Calculated properties

1. pyrite-type lead dioxide(1 1 0) slab [Pa-3], d_slab = 7.6 Å: LDA (remark: doubtful: it includes the strain energy of another functional's geometry) surface energy 1.2 J/m²
2. Pb₄SSe₂Te(1 1 0) slab [P4/mmm], d_slab = 6.2 Å: SevenNet-0 (machine-learned potential) surface energy 0.1 J/m²
3. Au₃InSb₂(1 0 0) slab [I4/mmm], d_slab = 7.9 Å: HSE06 (remark: doubtful: it includes the strain energy of another functional's geometry) surface energy 0.6 J/m²
4. KAuTe2 [P4/mbm], (100) surface, 4.0 Å film: r2SCAN surface energy 0.2 J/m²
5. LaAgInGa [F-43m], (110) surface, 10.0 Å film: r2SCAN surface energy 0.7 J/m²
6. RhTa₅(1 1 0) slab [P4/mmm], d_slab = 6.9 Å: PBEsol surface energy 2.8 J/m²
7. AgGaMg₂Se₄(1 0 0) slab [I-42m], d_slab = 11.9 Å: mBEEF (remark: doubtful: it includes the strain energy of another functional's geometry) surface energy 0.7 J/m²
8. BeCl₃Cs(1 1 0) slab [C2/m], d_slab = 7.0 Å: PBEsol surface energy 0.1 J/m²